Computed values

Calculations on Nb substituting for Ge in Ga2GeO5 in Pnnm (1 in 4) with CAM-B3LYP yield a calculated gap between the highest occupied and lowest unoccupied levels of 3.836 eV and a net μ_spin per cell of 1 Bohr magnetons. Calculations on L10 TaIr with optB86b-vdW yield a calculated energy gap of 0.00 eV. Calculations on FeCoPtNi in #160 with MACE-MPA-0 (machine-learned potential) (remark: doubtful: the cell is unstable against strain in DFT) yield an isotropic shear modulus μ (Hill approximation) of 74.23 GPa, a VRH-averaged elastic modulus E of 197.0 GPa, a second-order elastic constant C11 of 333.9 GPa, a second-order elastic constant C12 of 143.0 GPa, a second-order elastic constant C13 of 109.4 GPa and a second-order elastic constant C33 of 321.5 GPa. Calculations on the (001) facet of cadmium metagermanate perovskite in #62 (10.5 Å film) with DFT-HSE06 yield a calculated energy gap of 2.65 eV. Calculations on CaRu₂SO₅ in #8 with DFT (LDA) (remark: doubtful: it includes the strain energy of another functional's geometry) yield an enthalpy of formation of -1.63 eV atom⁻¹. With r²SCAN-L, we obtain for an atomically thin sheet of WMoSe₂Te₂ in #8 (2 layers) a calculated minimum direct band gap of 1.163 eV. Calculations on a neutral Al-on-Ca antisite (4-fold site) in Ca4ZnAl in P4/mmm (24-atom cell) with DFT-r2SCAN yield an average outward breathing displacement of the defect's nearest neighbours of -0.671 angstrom and a maximum change in position of a host atom of 0.675 angstrom. Calculations on MgSn₂As₂ in #166 with DFT-HSE06 yield a calculated energy gap of 0.00 eV. With PET-OMAD-S (machine-learned potential), we obtain for AgIBr2 in C2/m a cell volume per atom of 29.8 Å³ per atom. Calculations on the (010) surface of HfNiP in Pnma (3.7 Å film) with PBEsol+DMFT yield a largest lasting magnetic moment of any d shell in the paramagnetic regime of 0.050 Bohr magnetons, a highest instantaneous on-site magnetic moment of the d electrons of 0.992 Bohr magnetons and a quasi-particle mass in units of the bare band mass of 1.101. With DFT-HSE06, we obtain for the (010) facet of TiVO₄ in #44 (7.5 Å film) an ionization potential of 5.79 eV. Calculations on the (001) facet of TiMnSb in #62 (11.7 Å film) with BLYP (remark: doubtful) yield a mean density of states in a window of roughly ±0.2 eV centred on E_F of 0.957 states/eV per atom, a spin polarization P close to the Fermi level of -38.37 % and a largest single-site spin moment (m_max) of 3.843 Bohr magnetons.